First-principles data

RPBE on r2SCAN+rVV10 geometries run on a shorted capacitor of polar (Pca21) ZrO2 (001) between N-ended VN(111) electrodes, 8 cation planes thick, rock-salt VN strained to fit the film, abrupt single-domain model, polarization counted from cubic fluorite (remark: the same calculation in HSE06 missed its lab check; the electrode is strained by up to 5.0%; an electrode reconstructed) finished: electron SBH at the interface on the tail side of the polarization vector = 1.81 eV, n-type Schottky barrier with polarisation pointing towards the interface = 2.28 eV, p-type SBH (polarization away from the interface) = 2.17 eV, depth of the valence-band maximum below the electrode Fermi level (P toward the interface) = 1.70 eV
r2SCAN ΔSCF on r2SCAN+rVV10 geometries run on OH-terminated amorphous SiO2 (4.1 OH nm⁻²), C atom (in a molecule with no bond to the surface; bonded to H and 2 C) of intact adsorbed acetylacetone (enol), coverage 0.69 × 10¹⁴ cm⁻² (remark: not checked against measurements; one small patch, and a learned potential made the glass; the surface is metastable, as it has a lower form) finished: ΔBE(C 1s) vs. C bonded to H and 2 C in Hacac(g) = -0.08 eV, initial-state part of the C 1s shift (relative to C bonded to H and 2 C in gaseous Hacac) = 0.63 eV, final-state (screening) part of the C 1s shift (relative to C bonded to H and 2 C in gaseous Hacac) = -0.71 eV
r2SCAN run on asymmetric 44.4° grain boundary (1 -11 5)/(-1 -1 1) (Σ21) in fcc Rh finished: largest interstitial void radius (void center to nearest nucleus) = 2.14 Å
ωB97X-D3(BJ) run on gas-phase protolysis MoO2Cl2 + (CH3)2NNH2 → MoO2(CH3N(CH3)NH)Cl + HCl finished: distance between the Mo and Cl atoms of the reacting bond in the first reactant = 2.24 Å, MBO(Mo–Cl) for the reacting bond in the first reactant = 1.00, Mo Hirshfeld charge (first reactant) = 0.89 e, H–N bond length (reacting bond, second reactant) = 1.01 Å, H-N Mayer BO (reacting bond, reactant 2) = 0.99
HSE06-D3//r2SCAN+rVV10 run on EtSH adsorbed on fluorinated rutile TiO2(110), with 5.2 terminal F and 5.2 bridging F per nm², 0.87 intact molecules per nm² (remark: not checked against measurements; depends on the slab's thickness; the surface is metastable, as it has a lower form) finished: Ead (negative values indicate attraction to the surface) = -0.43 eV
r2SCAN run on normal Hf-O bond near the interface of a-HfO2 on a-InGaZnO4, 1.5 Å into the amorphous HfO2 from interface 2, total charge 0, reaction: Hf-O + H2 → Hf-H + H-O (remark: one path at one site in one model; more than one step, with one saddle converged; not checked against measurements) finished: ETS − EIS = 0.81 eV, reverse barrier = 0.42 eV
rev-vdW-DF2 run on surface reaction C5H5* → cyclo[CCHCHCHCH]* + H* on Al3Ti(110) (Al termination) finished: transition-state C–H bond length for the bond being broken = 1.64 Å, transition-state imaginary-mode wavenumber with immobile slab atoms, sign dropped = 896 cm^-1, Q_ads^TS (Bader, net) = -2.01 e, ZPE correction to the forward barrier = -0.22 eV
r2SCAN+rVV10 run on SiMe3Cl adsorbed on TiN(111), with a full layer of NH in the places of the next N, 1.08 intact molecules per nm² (remark: an idealized termination) finished: shortest non-bonded adsorbate H to surface H distance = 2.10 Å, maximum change in Si–Cl bond length upon adsorption = 0.013 Å
r2SCAN on HSE06 geometries run on disilicon dinitride oxide (Si2N2O) [Cmc21, #36], missing silicon atom (VSi), charge -3, spin 1/2, about C1 symmetry, nucleus: N with 3 Si at 1.69 to 1.75 Å, 2.79 Å from the atom with the most spin finished: ¹⁴N quadrupole coupling constant e²qQ/h = -2.05 MHz, local spin population from Voronoi analysis = 0.027 electrons
r2SCAN ΔSCF on r2SCAN+rVV10 geometries run on unpassivated silicon (100) in the p(2×2) tilted-dimer structure, surface Si atom (bonded to 3 Si, and to Br of the adsorbate; 0.3 Å below the adsorbate-free surface's top heavy atom) beside reacted SiBr4 (split into Br3Si (on Si) and Br (on Si)), coverage 0.85 × 10¹⁴ cm⁻² (remark: its lab check passed, but had no case like this; other products may be lower) finished: Si 2p3/2 XPS peak position on a binding-energy scale zeroed at the adsorbate-free surface's vacuum level and calibrated with one measured line = 105.03 eV, Si 2p3/2 binding energy shift relative to the substrate peak = 0.79 eV, initial-state component of the Si 2p3/2 binding energy shift with respect to the substrate line = 0.63 eV, Si 2p3/2 final-state shift vs. the substrate line = 0.16 eV
RPBE run on MeOH adsorbed on Mo(110), with half a layer of O in threefold hollows (2×1), 0.89 intact molecules per nm² finished: length of the shortest adsorbate-to-surface O-Mo bond = 2.51 Å
LDA on r2SCAN+rVV10 geometries run on isolated slab with 8 metal-atom layers built from bulk ferroelectric Pca21 HfO2 in the (101) orientation, polar c axis, 1 O replaced by 2 Cl apiece on each surface per 36 Å² cell, faces labeled by the as-cut polarization (remark: not checked against measurements; the film left that phase as it relaxed, and what it became depends on the search) finished: slab excess energy over the bulk crystal and isolated HCl and H2O at 0 K, divided by the combined area of both faces = 0.712 J/m², E_rel w.r.t. bulk monoclinic P21/c, HCl(g) and H2O(g) at 0 K = 250.7 meV per cation, reaction energy ΔEr of the pristine film with HCl, releasing H2O, per O replaced by 2 Cl (negative if favourable) = -3.394 eV, difference in vacuum energy level, positively poled face minus negatively poled face = -0.01 eV
ωB97M-V//ωB97X-D3(BJ) run on gaseous Si(tBu)Cl2, name: (tert-butyl)dichlorosilicon finished: Si 3p character of the vertically ionized orbital = 45 %, Cl 3p character of the vertically ionized orbital = 20 %, Si 3s character of the vertically ionized orbital = 15 %, C 2p character of the vertically ionized orbital = 12 %, fraction of the vertically ionized orbital outside the occupied free-atom shells = 4 %, RMS radius of the orbital vacated by vertical ionization = 1.9 Å
r2SCAN+rVV10 run on amorphous Al2O3 film surface carrying 7.2 fluorine atoms per nm², top Al atom (originally bonded to 2 O and 2 F) carrying 2 I (the surface has 2 F fewer), cell area 1.11 nm² (remark: a state may be metastable; one patch of a glass that a learned potential made; the surface is metastable, as it has a lower form) finished: QTAIM charge of the Al atom = 2.43 e, Σq_Bader over the ligands = -1.47 e, displacement of the Al atom away from the surface = 0.55 Å, shortest bond distance from the Al atom to the surface = 1.79 Å, number of remaining Al–surface bonds = 2
rev-vdW-DF2//r2SCAN+rVV10 run on clean W(110), reaction Ru(tmm)(CO)3 → C7H5O3Ru* + H* (by C-H scission; Ru(tmm)(CO)3 = tricarbonyl(trimethylenemethane)ruthenium) at a full inhibitor layer of 3-hexyne (bound by hexyne → C6H9* + ½ H2; 3.4 per nm²), less one molecule per cell,, supercell area of 1.48 nm² (remark: not checked against measurements) finished: energy of the transition state with respect to the separated reactants = 0.05 eV, surface reaction barrier starting from the adsorbed state = 0.80 eV, ΔETS = ETS(with inhibitor) − ETS(without inhibitor), best site on each surface = 5.05 eV, energy change of reaction from isolated reactants to adsorbed products = -0.80 eV
HISS run on interstitial Cl in amorphous In-Ga-O with an In/Ga atomic ratio of 2/1, at a site where it relaxes in charge state -1 to a chloride ion with Cl–In bond lengths of 2.61, 2.61 and 2.89 Å, Fermi level at the CBM, relative to ½Cl2 (remark: a learned potential made the glass; not checked against measurements; one site in one model) finished: defect formation energy E^f[X^q] for q = -1 = -0.71 eV
LAK on r2SCAN geometries run on amorphous oxide with a metal composition of In:Ga:Zn = 1:2:1, O atom (bonded to 2 In and 1 Ga; 3.16 Å from the defect) at an O vacancy (charge 0; the missing O was bonded to 2 Ga and 1 Zn; nearest metals Zn at 1.6 Å, Ga at 1.6 Å, Ga at 1.6 Å, Ga at 3.1 Å and Ga at 3.3 Å) (remark: such values missed their lab check; a learned potential made the glass; the sign means little, as η is near 1) finished: ¹⁷O quadrupole coupling constant (C_Q) = 3.85 MHz
r2SCAN-D4/SMD//B3LYP-D4 with 12 explicit outer waters run on [Ni(H2O)6]²⁺ + C2H2O2S²⁻ = [Ni(C2H2O2S)(H2O)4] + 2 H2O (aqueous), ligand, in any protonation state: thioglycolate (remark: the same calculation in ωB97M-V/SMD missed its lab check; the method's mean absolute error on like measurements is 1.9 log units) finished: log K for binding at 25 °C = 8.5
PBE0-D3(BJ)//ωB97X-D3(BJ) run on gas-phase silylation RuCp2 + SiH4 → Ru(SiH3)Cp + CpH (remark: not checked against measurements) finished: 298 K reaction enthalpy = 322.3 kJ/mol
ωB97M-V//ωB97X-D3(BJ) run on gas-phase ion-pair formation e⁻ + Sn(OH)(Me-amd) → Sn(Me-amd)⁺ + OH⁻ + e⁻, Me-amd: N,N'-dimethylacetamidinato (remark: not checked against measurements) finished: thermochemical reaction threshold ΔE(0 K) = 7.85 eV
HSE06 on r2SCAN+rVV10 geometries run on boron-doped wurtzite GaN (16.7% of cation sites), Ga40B8N48 SQS (one configuration), (0001) film strained biaxially by +3%, homogeneous +P to -P or reverse switching through the layered hexagonal structure (remark: not checked against measurements) finished: ferroelectric switching energy barrier = 362.0 meV per formula unit
r2SCAN ΔSCF on r2SCAN+rVV10 geometries run on clean (110) surface of RuAl, surface Al atom (bonded to 6 Ru and 3 Al, and to Ti of the adsorbate; level with the adsorbate-free surface's top heavy atom) beside intact adsorbed Ti(NMe2)4, coverage 1.00 × 10¹⁴ cm⁻² (remark: its lab check passed, but had no case like this; its calibration, in a metal, may not carry over) finished: BE(Al 2p3/2) relative to the Fermi edge with single-line experimental calibration = 71.93 eV
HSE06 run on h-boron nitride, vacancy–hydrogen complex (v_B–H_i), at the measured lattice, charge 0, Cs symmetry, local vibrational mode: the only one, mainly a stretch of N-H finished: harmonic wavenumber ν̃ = 3405 cm^-1
r2SCAN run on TiB2 [P6/mmm], H trapped at a vacancy of Ti, H next to 1 B finished: lowest of the three local vibrational mode energies of H (host atoms fixed) = 114 meV, energy quantum of the second-highest of the three localised hydrogen vibrations with the host held fixed = 136 meV, highest vibrational mode energy ħω of H (host atoms fixed) = 155 meV
LAK on r2SCAN geometries run on amorphous In-Ga-Zn oxide (In:Ga:Zn = 2:1:1), O atom (bonded to 3 In and 1 Zn; 2.39 Å from the defect) at an O vacancy holding two H (charge 0; as two H on metals; the missing O was bonded to 4 In; nearest metals In at 1.9 Å, In at 2.4 Å, In at 2.6 Å, In at 3.5 Å and In at 3.6 Å) (remark: such values missed their lab check; a learned potential made the glass; includes a lasting rearrangement of the glass) finished: ¹⁷O quadrupole coupling constant (C_Q) = -0.96 MHz
LDA on r2SCAN+rVV10 geometries run on isolated slab with 8 metal-atom layers built from bulk ferroelectric Pca21 Hf0.5Zr0.5O2 in the (011) orientation, c as the polar axis, Hf and Zr alternating plane by plane, 37 Å² slab cell carrying 1 added Cl⁻ on its positive face and the same number of added H⁺ on its negative face (remark: not checked against measurements; rough, as the bare film leaves this phase) finished: ΔE per surface charge pair added by HCl uptake, vs. the bare slab (negative if favorable) = -1.643 eV
HSE06 run on Si2CN4 [Aea2], Al on C's site (remark: not checked against measurements) finished: zero-phonon transition energy for electron capture by the q = 0 defect = 3.64 eV, Franck–Condon shift for electron capture at charge 0 = 1.05 eV, avg. phonon energy (e⁻ capture at q = 0) = 82 meV, classical barrier for nonradiative electron capture in the 0 charge state = 1.61 eV, PL peak position for radiative electron capture by the 0 charge state = 2.60 eV, emission linewidth at room temperature for electron capture by the 0 charge state = 0.72 eV
HISS run on H_i near the interfaces of the Hf0.5Zr0.5O2/SiO2/Si(001) stack, 1.5 Å into the amorphous Hf0.5Zr0.5O2 from interface 3, the second interface of SiO2 with Hf0.5Zr0.5O2, bonded to 1 O at charge +1, bonded to 1 Hf at charge -1 (remark: one site in one model; the same calculation in HSE06 missed its lab check) finished: U_eff (q = 0) = -2.80 eV
rev-vdW-DF2//r2SCAN+rVV10 run on otherwise adsorbate-free Si0.5Ge0.5(001) 2×1 surface, epitaxially strained to Si (−2.0%), reaction SiCl3* → SiCl2* + Cl* (decomposition of an adsorbed fragment; the group's Cl moves to a surface Si atom that is two bonds from its site, and its Si atom bonds to a surface Ge atom that is two bonds from its site) at the two atoms of one dimer (Si-SiCl3 and Si-Cl), surface supercell of 2.36 nm² (remark: not checked against measurements; one random arrangement of the alloy; the reference surface relaxed to a lower form) finished: E_rxn to the product, at the best site located = -0.14 eV
B3LYP-D4/C-PCM with 12 explicit outer waters run on [Ni(C5H5N)(H2O)5]2+ in water, octahedral, triplet, ligand bound by 1 ring N; ligand, in any protonation state: pyridine finished: avg. d(Ni–N_ring) = 2.076 Å, mean Ni–O(water) bond distance = 2.119 Å, number of hydrogen bonds donated to outer-sphere water molecules = 10, no. of H-bonds accepted from outer H₂O = 5
optB88-vdW//rev-vdW-DF2 run on reaction Ti(Cp)* → Ti(cyclo[CCHCHCHCH])* + H* on Si-terminated C49-TiSi2(021) (axes a < c < b) (remark: the same calculation in rev-vdW-DF2 missed its lab check) finished: forward activation barrier from the adsorbed reactant = 2.15 eV
ωB97M(2)//PBE0-D3(BJ) run on gas-phase reaction cyclo[CH(SiH3)CHCHCHCH] → cyclo[C(SiH2)CHCHCHCH] + H2 (remark: the same calculation in ωB97M-V missed its lab check on main-group barriers) finished: ΔH‡_298 (single step) = 313.6 kJ/mol